{"compound": "Mg12Cd5GaSe6S12", "space_group": "No. 8", "method": "HSEsol", "calculated band gap [eV]": 1.12}